{"formula": "amorphous InGaZnO4 of low density (5.24 g/cm³)", "case": "H atom (neighbours Zn at 1.64 Å (which has 2 O), Zn at 1.71 Å (3 O); nearest O at 2.79 and 3.03 Å) at an O vacancy holding one H (charge 0; as H on metal; the missing O was bonded to 2 Ga and 1 Zn; nearest metals Zn at 1.6 Å, Ga at 1.9 Å, Ga at 2.7 Å, Zn at 2.8 Å and Zn at 3.6 Å)", "xc": "LAK on r²SCAN geometries", "remark": "a learned potential made the glass; this form is never the stable one in HSE06", "l = 0 component of the spin population in the atom's PAW augmentation sphere [electrons]": 0.020}
{"formula": "amorphous multicomponent oxide with In, Ga and Zn cations in a mole ratio of 1:4:1", "case": "In atom (neighbours O at 2.13, 2.16, 2.20, 2.21, 2.21 and 2.25 Å; nearest metal Zn at 3.03 Å; 6.15 Å from the defect) at an O vacancy holding one H (charge 0; as H on metal; the missing O was bonded to 1 In and 2 Ga; nearest metals Ga at 1.7 Å, Ga at 2.1 Å, In at 3.0 Å, Ga at 3.2 Å and Ga at 3.3 Å)", "xc": "DFT (r2SCAN)", "remark": "a learned potential made the glass; it may ionize in a larger cell; this form is never the stable one in HSE06", "l = 0 component of the spin population in the atom's PAW augmentation sphere [electrons]": 0.004, "spin-up minus spin-down p occupancy of the atom's PAW sphere [electrons]": 0.001, "d spin density integrated over the atom's PAW sphere [electrons]": 0.000}
{"formula": "amorphous gallium-zinc oxide (1:5 Ga:Zn)", "case": "Zn atom (neighbours O at 1.92, 1.94, 1.95 and 1.98 Å; nearest metal Zn at 2.90 Å; 4.97 Å from the defect) at an O vacancy holding one H (charge 0; as H on metal; the missing O was bonded to 1 Ga and 2 Zn; nearest metals Zn at 1.6 Å, Ga at 1.9 Å, Zn at 1.9 Å, Zn at 3.1 Å and Zn at 3.5 Å)", "xc": "HSE06 on r²SCAN geometries", "remark": "a learned potential made the glass; it may ionize in a larger cell; this form is never the stable one in HSE06", "l = 0 component of the spin population in the atom's PAW augmentation sphere [electrons]": 0.003, "spin-up minus spin-down p occupancy of the atom's PAW sphere [electrons]": 0.004, "d spin density integrated over the atom's PAW sphere [electrons]": 0.002}
{"formula": "amorphous multicomponent oxide with In, Ga and Zn cations in a mole ratio of 1:2:1", "case": "H atom (neighbours Zn at 1.68 Å (which has 4 O), In at 2.02 Å (4 O); nearest O at 2.69 and 2.78 Å) at an O vacancy holding one H (charge 0; as H on metal; the missing O was bonded to 1 In, 1 Ga and 1 Zn; nearest metals Ga at 1.8 Å, Zn at 2.2 Å, In at 2.5 Å, Zn at 3.2 Å and Ga at 3.2 Å)", "xc": "HSE06 on r²SCAN geometries", "remark": "a learned potential made the glass; this form is never the stable one in HSE06", "l = 0 component of the spin population in the atom's PAW augmentation sphere [electrons]": 0.009}
{"formula": "amorphous Ga-Zn oxide (Ga:Zn = 5:1)", "case": "O atom (neighbours Ga at 1.82 Å (which has 4 O), Zn at 1.90 Å (4 O), Zn at 1.92 Å (4 O); 2.69 Å from the defect) at an O vacancy holding two H (charge +1; as two H on metals; the missing O was bonded to 2 Ga and 1 Zn; nearest metals Ga at 1.8 Å, Ga at 2.2 Å, Zn at 2.3 Å, Ga at 2.9 Å and Ga at 3.2 Å)", "xc": "LAK on r²SCAN geometries", "remark": "a learned potential made the glass; the structure isn't a minimum in HSE06; this form is never the stable one in HSE06", "l = 0 component of the spin population in the atom's PAW augmentation sphere [electrons]": 0.003, "spin-up minus spin-down p occupancy of the atom's PAW sphere [electrons]": 0.057}
{"formula": "amorphous multicomponent oxide with In, Ga and Zn cations in a mole ratio of 1:1:2", "case": "O atom (neighbours Ga at 1.87 Å (which has 4 O), Zn at 1.98 Å (4 O), In at 2.12 Å (4 O), Zn at 2.20 Å (5 O); 3.85 Å from the defect) at an O vacancy holding one H (charge 0; as H on metal; the missing O was bonded to 2 In and 2 Zn; nearest metals In at 2.0 Å, Zn at 2.1 Å, In at 2.2 Å, Zn at 2.2 Å and Zn at 3.5 Å)", "xc": "HSE06 on r²SCAN geometries", "remark": "a learned potential made the glass; this form is never the stable one in HSE06", "l = 0 component of the spin population in the atom's PAW augmentation sphere [electrons]": 0.007, "spin-up minus spin-down p occupancy of the atom's PAW sphere [electrons]": 0.052}
{"formula": "amorphous Ga-Zn oxide (Ga:Zn = 2:1)", "case": "Zn atom (neighbours O at 1.96, 2.01, 2.11, 2.15 and 2.30 Å; nearest metal Ga at 2.86 Å; 4.2 Å from the defect) at an O vacancy holding one H (charge 0; as H on metal; the missing O was bonded to 2 Ga and 1 Zn; nearest metals Ga at 1.8 Å, Ga at 1.9 Å, Zn at 3.3 Å, Ga at 3.3 Å and Ga at 3.3 Å)", "xc": "HSE06 on r²SCAN geometries", "remark": "a learned potential made the glass; the structure isn't a minimum in HSE06; it may ionize in a larger cell; this form is never the stable one in HSE06", "l = 0 component of the spin population in the atom's PAW augmentation sphere [electrons]": 0.003, "spin-up minus spin-down p occupancy of the atom's PAW sphere [electrons]": 0.001, "d spin density integrated over the atom's PAW sphere [electrons]": 0.000}
{"formula": "amorphous In-Ga oxide (In:Ga = 1:2)", "case": "O atom (neighbours Ga at 1.83 Å (which has 4 O), Ga at 1.84 Å (4 O), In at 2.16 Å (4 O); 3.11 Å from the defect) at an O vacancy holding one H (charge 0; as H on metal; the missing O was bonded to 1 In and 2 Ga; nearest metals Ga at 1.7 Å, In at 2.1 Å, Ga at 2.4 Å, In at 3.0 Å and Ga at 3.6 Å)", "xc": "DFT (r2SCAN)", "remark": "a learned potential made the glass; it may ionize in a larger cell; this form is never the stable one in HSE06", "l = 0 component of the spin population in the atom's PAW augmentation sphere [electrons]": 0.006, "spin-up minus spin-down p occupancy of the atom's PAW sphere [electrons]": 0.032}
{"formula": "amorphous indium-zinc oxide (5:1 In:Zn)", "case": "H atom (neighbours In at 1.82 Å (which has 6 O), In at 2.24 Å (4 O), In at 2.26 Å (5 O); nearest O at 2.27 and 2.41 Å) at an O vacancy with one H 2.3 Å away (charge 0; as H on metal; the missing O was bonded to 3 In; the metals nearest to the vacant site are In at 1.9 Å, In at 2.1 Å, In at 2.2 Å, In at 2.9 Å and In at 3.3 Å)", "xc": "LAK on r²SCAN geometries", "remark": "a learned potential made the glass; it may ionize in a larger cell; this form is never the stable one in HSE06", "l = 0 component of the spin population in the atom's PAW augmentation sphere [electrons]": 0.021}
{"formula": "amorphous indium-gallium oxide (1:1 In:Ga)", "case": "O atom (neighbours Ga at 1.85 Å (which has 4 O), Ga at 1.89 Å (4 O), In at 2.15 Å (3 O); 3.87 Å from the defect) at an O vacancy holding one H (charge 0; as H on metal; the missing O was bonded to 3 In and 1 Ga; nearest metals Ga at 2.1 Å, In at 2.5 Å, In at 2.7 Å, In at 3.2 Å and In at 3.2 Å)", "xc": "LAK on r²SCAN geometries", "remark": "a learned potential made the glass; this form is never the stable one in HSE06", "l = 0 component of the spin population in the atom's PAW augmentation sphere [electrons]": 0.006, "spin-up minus spin-down p occupancy of the atom's PAW sphere [electrons]": 0.050}